crystal; symmetry; method; bulk modulus [GPa]
AuScO2; R-3m; r²SCAN; 150